Crystal & System & Functional & Remark & Work function with the adsorbate [eV] \\
\hline
Ru(0001) slab with an ordered (2×2) overlayer of O adatoms in threefold hcp positions (¼ monolayer) & reacted Cr(CO)6 (split into C5CrO5 (on Ru) and CO (on Ru)), surface concentration Γ = 0.99 nm⁻² & r2SCAN on r2SCAN+rVV10 geometries & other products may be lower & 5.66 \\